Simulation summary

MoWSi₂ (No. 99) / AM05 / formation enthalpy: -0.45 eV/atom
MoMgO₄ (No. 15) / r2SCAN+rVV10 / formation enthalpy: -2.49 eV/atom [measured: MoMgO4 (C2/m): formation enthalpy = -329.9 kcal/mol, or -2.384 eV/atom (298 K)]
Au₄CaSr₃P₄ (No. 12) / PET-OMat-S (machine-learned potential) / formation enthalpy: -0.91 eV/atom
TiSi₃Ge₄ (No. 6) / PET-OMat-S (machine-learned potential) / formation enthalpy: 0.12 eV/atom
Sn₃CuBa (No. 107) / HSE06 / formation enthalpy: -0.42 eV/atom
CaSrAsBr (No. 160) / HSE06 (remark: doubtful: it includes the strain energy of another functional's geometry) / formation enthalpy: -1.74 eV/atom
YTiRh2 (P4/mmm) / vdW-DF-cx / formation enthalpy: -0.76 eV/atom
PbZnBeTe₃ (No. 9) / BLYP (remark: doubtful: it includes the strain energy of another functional's geometry) / formation enthalpy: -0.38 eV/atom
Al₅InP₃Sb₃ (No. 156) / HSE06 / formation enthalpy: -0.36 eV/atom
Al₂GaW (No. 139) / LDA / formation enthalpy: -0.08 eV/atom
Hf₂GeAs₃ (No. 115) / LDA (remark: doubtful: it includes the strain energy of another functional's geometry) / formation enthalpy: -0.79 eV/atom
GaZn₂Rh₆Hf₃ (No. 71) / HSE06 / formation enthalpy: -1.08 eV/atom
BiIn (No. 216) / TM / formation enthalpy: 0.13 eV/atom
cubic SnWO₄ / r²SCAN / formation enthalpy: -2.00 eV/atom [measured: SnWO4 (phase not stated): formation enthalpy = -1163 kJ/mol (298 K)]
TlK₂CsF₄ (No. 8) / rev-vdW-DF2 (remark: doubtful: it includes the strain energy of another functional's geometry) / formation enthalpy: -2.55 eV/atom
HgZn5Te6 (P3m1) / PET-MAD-S 1.6+D3(BJ) (machine-learned potential) / formation enthalpy: -0.49 eV/atom
WGeSi (C2/m) / r²SCAN / formation enthalpy: -0.06 eV/atom
ZnAuLa₂Si₂ (No. 187) / HSE06 / formation enthalpy: -0.80 eV/atom
ZnCs₂Cl₂Br₂ (No. 139) / LDA / formation enthalpy: -1.77 eV/atom
YLiS₂ (No. 164) / PET-OMAD-S (machine-learned potential) / formation enthalpy: -1.86 eV/atom
NiCu (I41/amd) / MS1 (remark: doubtful: it includes the strain energy of another functional's geometry) / formation enthalpy: 0.09 eV/atom
IrCuGeS₄ (No. 74) / PET-OMat-S (machine-learned potential) / formation enthalpy: -0.42 eV/atom
IrAsSe (No. 198) / MACE-MPA-0 (machine-learned potential) / formation enthalpy: -0.51 eV/atom
Ag₂B₂S₃Se (No. 5) / r²SCAN / formation enthalpy: -0.29 eV/atom